Formula	System	Functional	Remark	²⁷Al CQ [MHz]	Atomic spin population (Voronoi partitioning) [electrons]
α-alumina	Al-site vacancy next to Al-site Mg, charge -1, spin 1/2, about C1 symmetry, nucleus: Al with 6 O at 1.85 to 1.96 Å, 3.98 Å from the atom with the most spin	DD-PBE0 on HSE06 geometries	the ground state is unsure	2.71	0.005
wurtzite aluminum nitride	Al on the N site, charge 0, spin 1, about C3v symmetry, nucleus: Al with 4 Al at 2.29 to 2.33 Å, part of the defect and with the most spin	r²SCAN on HSE06 geometries	-	-26.0	0.767